Calculated properties

IrRhAl2 [No. 123] (+2% biaxial strain in the (001) plane, other dimensions held) was studied in PET-OMat-S (machine-learned potential), where its lowest ω_opt(Γ) (< 0 if imaginary) equals 108.8 cm⁻¹. Within MACE-MPA-0 (machine-learned potential), Zr2Fe2AsI [No. 160] is found to have a lowest ω_opt(Γ) (< 0 if imaginary) of 95.47 cm⁻¹. Within SevenNet-l3i5 (machine-learned potential), NaZnAs [P4/nmm] (+2.25% biaxial strain in the (001) plane) is found to have a lowest ω_opt(Γ) (< 0 if imaginary) of 79.95 cm⁻¹. ZrSiO4 [No. 65] was studied in PET-OMat-S (machine-learned potential), where its lowest ω_opt(Γ) (< 0 if imaginary) equals 140.1 cm⁻¹. Within GGA-PBEsol, Ga3AlN4 [No. 215] (+2% biaxial strain in the (001) plane) is found to have a lowest ω_opt(Γ) (< 0 if imaginary) of 187.9 cm⁻¹, a ⟨ε_∞⟩ of 5.611, a direction-averaged n(0) of 2.369 and a signed birefringence (n_ε − n_ω) of -0.008. Within GGA-PBE, Al4Sb3As [Amm2] (+1.6% biaxial strain in the (001) plane, other dimensions held) is found to have a lowest ω_opt(Γ) (< 0 if imaginary) of 54.57 cm⁻¹. Within GGA-PBE, MoSTe [No. 216] is found to have a lowest ω_opt(Γ) (< 0 if imaginary) of 78.65 cm⁻¹. Within GGA-PBE, 3C-SiC [F-43m] (-1.5% uniaxial strain along [001]) is found to have a lowest ω_opt(Γ) (< 0 if imaginary) of 778.9 cm⁻¹. CdSnS3 [R32] was studied in GGA-PBEsol, where its lowest ω_opt(Γ) (< 0 if imaginary) equals 47.15 cm⁻¹. Within r²SCAN, LaRuSi [P4/nmm] (-4.5% biaxial strain in the (001) plane) is found to have a lowest ω_opt(Γ) (< 0 if imaginary) of 96.48 cm⁻¹. 1T-TiTe2 [No. 164] (-2.4% biaxial strain in the (0001) plane, other dimensions held) was studied in rev-vdW-DF2, where its lowest ω_opt(Γ) (< 0 if imaginary) equals 101.4 cm⁻¹. Co2Pd2Mn [No. 160] was studied in PET-OMat-S (machine-learned potential), where its lowest ω_opt(Γ) (< 0 if imaginary) equals 59.00 cm⁻¹. Sn [Cmcm] was studied in GGA-PBEsol, where its lowest ω_opt(Γ) (< 0 if imaginary) equals 17.16 cm⁻¹. TaWMo2 [P2/m] was studied in GGA-PBE, where its lowest ω_opt(Γ) (< 0 if imaginary) equals 141.9 cm⁻¹. Within GGA-PBEsol, wurtzite SiGe (+2.4% biaxial strain in the (10-10) plane) is found to have a lowest ω_opt(Γ) (< 0 if imaginary) of 72.27 cm⁻¹. Al6P2As3Sb [P3m1] was studied in PET-OMat-S (machine-learned potential), where its lowest ω_opt(Γ) (< 0 if imaginary) equals 41.71 cm⁻¹.